mBEEF predicts that HfTi$_3$VN$_5$ in #8 has a density of states within about 0.4 eV of the Fermi level of 0.397 states/eV per atom.
r²SCAN predicts that β-NbPt$_3$ has a density of states within about 0.4 eV of the Fermi level of 0.473 states/eV per atom.